Calculated properties

r2SCAN+rVV10 run on VBO4 (space group I-4, no. 82), (100) surface finished: E_vac − E_VBM = 8.97 eV